A substitutional Fe impurity at the Cu site (Fe_Cu) in CaCu3Ir4O12 [Im-3] (1-in-6 replacement) was studied in DFT (PBEsol) (remark: doubtful: the average over energy may be far from the value at the Fermi level itself, and can even change the other way), where its electronic DOS in a window of about ±0.4 eV centered on the Fermi energy equals 0.706 states/eV per atom.